{"compound": "tin monophosphide", "space_group": "F-43m", "method": "LDA", "formation energy [eV atom⁻¹]": 0.3}
{"compound": "HfSSe", "system": "sheet", "method": "PET-OMAD-S (machine-learned potential)", "formation energy [eV atom⁻¹]": -1.4}
{"compound": "Ba2GaTaO6", "space_group": "Fm-3m", "method": "PBEsol", "formation energy [eV atom⁻¹]": -2.9}
{"compound": "lanthanum niobate", "space_group": "Cmmm", "method": "PBEsol", "formation energy [eV atom⁻¹]": -2.9}
{"compound": "CoNi3Ge2Si2", "space_group": "P4mm", "method": "PBE", "remark": "doubtful: it includes the strain energy of another functional's geometry", "formation energy [eV atom⁻¹]": -0.3}
{"compound": "Pb3PSb", "space_group": "Pmm2", "method": "PBEsol", "formation energy [eV atom⁻¹]": 0.2}
{"compound": "Pb2Si3C5", "space_group": "C2", "method": "PBE", "formation energy [eV atom⁻¹]": 0.5}
{"compound": "BaTiO2Te", "space_group": "I4mm", "method": "PBE", "remark": "doubtful: it includes the strain energy of another functional's geometry", "formation energy [eV atom⁻¹]": -2.1}
{"compound": "W2SSeTe2", "space_group": "P3m1", "method": "TPSS", "remark": "doubtful: it includes the strain energy of another functional's geometry", "formation energy [eV atom⁻¹]": -0.3}
{"compound": "Laves phase RbBi2", "method": "LDA", "formation energy [eV atom⁻¹]": -0.4}
{"compound": "Mg3ZnO4", "space_group": "Imma", "method": "PBE", "formation energy [eV atom⁻¹]": -2.4}
{"compound": "BaSb2", "space_group": "P21/m", "method": "PBEsol", "formation energy [eV atom⁻¹]": -0.8}
{"compound": "Ru5Co4Ni", "space_group": "P4/mmm", "method": "r2SCAN+rVV10", "remark": "doubtful: it includes the strain energy of another functional's geometry", "formation energy [eV atom⁻¹]": 0.3}
{"compound": "TaAsSi", "space_group": "P3212", "method": "PBEsol", "formation energy [eV atom⁻¹]": -0.3}
{"compound": "CoNi", "space_group": "P63/mmc", "method": "MACE-MPA-0 (machine-learned potential)", "formation energy [eV atom⁻¹]": 0.0}
{"compound": "Ir2GaBi", "space_group": "P-6m2", "method": "PBEsol", "formation energy [eV atom⁻¹]": 0.0}
{"compound": "Ta2GaC MAX phase", "space_group": "P63/mmc", "method": "PET-OMAD-S (machine-learned potential)", "formation energy [eV atom⁻¹]": -0.6}
{"compound": "ordered WS1.25Te0.75", "space_group": "P3m1", "method": "SevenNet-0+D3(BJ) (machine-learned potential)", "formation energy [eV atom⁻¹]": -0.6}
{"compound": "TeCrO6", "space_group": "Pm", "method": "PBE+D3(BJ)", "formation energy [eV atom⁻¹]": -1.1}
{"compound": "CaSnSe2", "space_group": "R-3m", "method": "MACE-MPA-0 (machine-learned potential)", "formation energy [eV atom⁻¹]": -1.2}
{"compound": "hexagonal BaVSe3", "system": "FM", "method": "RPBE", "remark": "doubtful: it includes the strain energy of another functional's geometry", "formation energy [eV atom⁻¹]": -1.1}
{"compound": "NbMoSe2Te2", "space_group": "P-6m2", "method": "PBE+rVV10L", "formation energy [eV atom⁻¹]": -0.5}
{"compound": "SnP2", "space_group": "Pa-3", "method": "MACE-MPA-0 (machine-learned potential)", "formation energy [eV atom⁻¹]": 0.0}
{"compound": "La2PtZn", "space_group": "P4/mmm", "method": "PBE", "formation energy [eV atom⁻¹]": -0.7}
{"compound": "RbBe2BO3F2", "space_group": "R32", "method": "SevenNet-l3i5 (machine-learned potential)", "formation energy [eV atom⁻¹]": -2.9}
{"compound": "AuAg2Sb", "space_group": "P3m1", "method": "RPBE", "formation energy [eV atom⁻¹]": 0.1}
{"compound": "TaNSe", "space_group": "P21/c", "method": "PBEsol", "formation energy [eV atom⁻¹]": -0.8}
{"compound": "Li4SrSe2Br2", "space_group": "P4/mmm", "method": "SevenNet-0+D3(BJ) (machine-learned potential)", "formation energy [eV atom⁻¹]": -1.6}
{"compound": "In3GaP4", "space_group": "Pm", "method": "LDA", "formation energy [eV atom⁻¹]": -0.2}
{"compound": "Ag5FI4", "space_group": "I4/mmm", "method": "PBEsol", "formation energy [eV atom⁻¹]": -0.3}
{"compound": "SrHfO3", "space_group": "P4/mbm", "method": "PBEsol", "formation energy [eV atom⁻¹]": -3.5, "expt.": "SrHfO3 (monoclinic): formation enthalpy = -1827 kJ/mol"}
{"compound": "ordered Sn0.5Ge0.5Se2", "space_group": "Cmmm", "method": "rSCAN", "remark": "doubtful: it includes the strain energy of another functional's geometry", "formation energy [eV atom⁻¹]": -0.1}